Simulation summary

formula, symmetry, case, functional, remark, result
WC, "P-6m2, No. 187", "freestanding nanowire (growth direction [10-10], diameter 1.19 nm), 54 atoms per unit cell, composition W27C27, T = 300 K, transport along the wire axis", PBEsol on rescaled r²SCAN geometries, not checked against measurements; the k-mesh may miscount a channel, ballistic conductance 2.77 G₀; ballistic conductance per cross-sectional area 0.194 ×10¹⁵ S/m²; ratio to the bulk's ballistic conductance per area 0.639; ratio to the bulk's conductivity (at the same constant relaxation time) 0.127; share of the ballistic conductance in the majority spin channel 50 %
MoP, P-6m2, "free-standing 1.58 nm diameter [2-1-10] nanowire, 44 atoms per repeat, as Mo22P22, 300 K, current along the wire", r²SCAN, "not checked against measurements; magnetic here, unlike the bulk, perhaps spuriously; functionals differ widely on its moments; the k-mesh may miscount a channel", ballistic conductance 10.9 G₀; ballistic conductance per cross-sectional area 0.432 ×10¹⁵ S/m²; ratio to the bulk's ballistic conductance per area 0.720; ratio to the bulk's conductivity (at the same constant relaxation time) 0.356; share of the ballistic conductance in the majority spin channel 52 %
RuAl, "Pm-3m, No. 221", "freestanding nanowire (growth direction [100], diameter 0.58 nm), 6 atoms per unit cell, composition Al3Ru3, T = 300 K, transport along the wire axis", PBEsol on rescaled r²SCAN geometries, not checked against measurements, ballistic conductance (Fermi level shifted by -0.2 eV) 6.63 G₀; ballistic conductance (Fermi level shifted by -0.1 eV) 6.05 G₀; ballistic conductance (Fermi level shifted by +0.1 eV) 5.33 G₀; ballistic conductance (Fermi level shifted by +0.2 eV) 4.46 G₀
NbP, "I4_1md, No. 109", "freestanding nanowire (growth direction [110], diameter 0.93 nm), 20 atoms per unit cell, composition Nb10P10, T = 300 K, transport along the wire axis", r²SCAN, "not checked against measurements; partly reconstructed from the ideal cut; magnetic here, unlike the bulk, perhaps spuriously; functionals differ widely on its moments; another spin state competes; the k-mesh may miscount a channel", ballistic conductance 4.30 G₀; ballistic conductance per cross-sectional area 0.491 ×10¹⁵ S/m²; ratio to the bulk's ballistic conductance per area 7.43; ratio to the bulk's conductivity (at the same constant relaxation time) 4.14; share of the ballistic conductance in the majority spin channel 59 %
Al3Sc, "Pm-3m, No. 221", "freestanding nanowire (growth direction [111], diameter 1.68 nm), 92 atoms per unit cell, composition Al69Sc23, T = 300 K, transport along the wire axis", PBEsol on rescaled r²SCAN geometries, not checked against measurements; the k-mesh may miscount a channel, ballistic conductance 5.69 G₀; ballistic conductance per cross-sectional area 0.200 ×10¹⁵ S/m²; ratio to the bulk's ballistic conductance per area 0.364; ratio to the bulk's conductivity (at the same constant relaxation time) 0.0756
IrAl, Pm-3m, "free-standing 0.57 nm diameter [111] nanowire, 10 atoms per repeat, as Al5Ir5, 300 K, current along the wire", RPBE on rescaled r²SCAN geometries, "not checked against measurements; gapped, so only thermal carriers conduct and the value is very unsure", ballistic conductance 0.787 G₀; ballistic conductance per cross-sectional area 0.230 ×10¹⁵ S/m²; ratio to the bulk's ballistic conductance per area 0.707; ratio to the bulk's conductivity (at the same constant relaxation time) 0.172
CuAl2, "I4/mcm, No. 140", "freestanding nanowire (growth direction [100], diameter 1.35 nm), 60 atoms per unit cell, composition Al40Cu20, T = 300 K, transport along the wire axis", RPBE on rescaled r²SCAN geometries, not checked against measurements; partly reconstructed from the ideal cut; the k-mesh may miscount a channel, ballistic conductance (Fermi level shifted by -0.2 eV) 8.55 G₀; ballistic conductance (Fermi level shifted by -0.1 eV) 7.66 G₀; ballistic conductance (Fermi level shifted by +0.1 eV) 8.63 G₀; ballistic conductance (Fermi level shifted by +0.2 eV) 7.76 G₀
NiSi, "Pnma, No. 62", "freestanding nanowire (growth direction [010], diameter 1.65 nm), 60 atoms per unit cell, composition Ni30Si30, T = 300 K, transport along the wire axis", PBEsol on rescaled r²SCAN geometries, not checked against measurements; partly reconstructed from the ideal cut, ballistic conductance (Fermi level shifted by -0.2 eV) 16.3 G₀; ballistic conductance (Fermi level shifted by -0.1 eV) 16.1 G₀; ballistic conductance (Fermi level shifted by +0.1 eV) 14.6 G₀; ballistic conductance (Fermi level shifted by +0.2 eV) 12.9 G₀